First-principles data

Formula, Space group, Method, Formation energy per atom [eV per atom]
orthorhombic Hf2P3, Cmcm, GGA-PBEsol, -0.93